Compound  Space group  Theory  Result
CoAs  Pnma  r2SCAN  mean Bader atomic volume of cobalt 10.5 Å3; mean Bader atomic volume of arsenic 15.9 Å3
Pt8NbTa2  C2/m, No. 12  r2SCAN  shortest Ta–Pt distance 2.67 Å; closest Pt–Pt contact distance 2.74 Å; shortest Nb–Pt distance 2.78 Å
HfTi4Bi  C2/m  r2SCAN  bulk modulus 103 GPa
Ra2H2Po  I4/mmm  r2SCAN+rVV10  in-plane (ab) electron effective mass 0.66 m0; me*[001] 0.18 m0
ScAsTe  Pnma  r2SCAN  modulus of elasticity in shear 47.4 GPa; tensile modulus 117 GPa; ν 0.23; calculated density 6.09 g/cm3; bulk modulus 73.0 GPa; universal elastic anisotropy index 0.21
Hg2MgRb3Cl9  P-3m1, No. 164  r2SCAN+rVV10  EFG Vzz (Mg) 0.078 ×10²¹ V/m²; (Vxx − Vyy)/Vzz at the Mg site 0.00; unsigned quadrupole coupling constant (QCC) of Mg 0.373 MHz; highest ν_NQR(Mg) 0.112 MHz
Au2Mg2La3Si4  Immm, No. 71  r2SCAN  La 5d electron count per atom (filled states) 2.2; lanthanum 5d band centre (filled states only, Fermi level at zero) -2.52 eV; La 4f electron count per atom (filled states) 0.2; lanthanum 4f band centre (filled states only, Fermi level at zero) -2.03 eV; Au 5d electron count per atom (filled states) 9.5; gold 5d band centre (filled states only, Fermi level at zero) -5.56 eV
AsSe2  C2, No. 5  r2SCAN+rVV10  intralayer electron effective mass 0.86 m0; n-type DOS effective mass 2.1 m0; conduction-band effective DOS at 300 K 7.6e+19 cm^-3; energy separation between the two lowest conduction bands 0.03 eV; effective mass of holes 0.51 m0; in-plane hole mass 0.35 m0
Bi2HgBaK2  Pmc21, No. 26  r2SCAN+rVV10  N_5d(EF) of Ba in states/(eV·Ba atom) 0.004; N_5d(EF) of Hg in states/(eV·Hg atom) 0.001; N_6s(EF) of Bi in states/(eV·Bi atom) 0.00; N_6p(EF) of Bi in states/(eV·Bi atom) 0.036
calcium peroxide  Pna21, No. 33  r2SCAN  mean Bader charge on calcium atoms 1.60 e; mean Bader charge on oxygen atoms -0.80 e
Zr3AuC2  P63/mmc  r2SCAN  Zr 4d electron count per atom (filled states) 2.9; Au 5d electron count per atom (filled states) 9.6; gold 5d band centre (filled states only, Fermi level at zero) -4.88 eV; C 2p electron count per atom (filled states) 3.3; carbon 2p band centre (filled states only, Fermi level at zero) -3.05 eV
AuAgPt2  C2/m, No. 12  r2SCAN  average imaginary part of the interband relative permittivity (800–2500 nm) 32